compound & case & theory & remark & result \\
\hline
3C-carborundum & carbon–boron complex (C$_\text{Si}$–B$_\text{Si}$), 3C polytype, charge state +1, point group Cs & RPBE at r2SCAN's lattice & the structure may be metastable in r2SCAN & d$_{min}$(C–C) at the defect 1.521 angstrom; average B–C bond length over 3 bonds to the defect B 1.633 angstrom \\
(0001) face of ruthenium with 25% of its hcp hollows filled by oxygen in a 2×2 superstructure & C atom (in C12H9Co2O6; bonded to C and 2 Co, and to 2 Ru of the surface) of reacted dicobalt hexacarbonyl tert-butylacetylene (split into C12H9Co2O6 (on O and Ru) and H (on Ru)), adsorbate coverage of 0.57 per nm² & r2SCAN+rVV10 & other products may be lower & length of the C–C bond 1.35 angstrom; distance from C to its nearest bonded Co neighbour 2.10 angstrom; longest C–Co bond length 2.14 angstrom; shortest C–Ru_surf bond distance 1.99 angstrom; maximum bond length r$_{max}$(C–Ru_surf) 2.18 angstrom; Δz above the uppermost heavy atom of the adsorbate-free surface 0.5 angstrom \\
h-boron nitride & carbon–carbon complex (C$_\text{N}$–C$_\text{B}$), at the experimental lattice constants, -1 charge state, C_2v symmetry & HSE06 hybrid DFT & - & C–C bond length at the defect 1.404 angstrom \\
pristine NiAl(110) & C atom (bonded to 2 C and O) of intact adsorbed phenol, adsorbate coverage of 1.08 per nm² & r2SCAN+rVV10 & - & length of the C–C bond 1.39 angstrom; bond length d(C-O) 1.40 angstrom; Δz above the uppermost heavy atom of the adsorbate-free surface 2.9 angstrom \\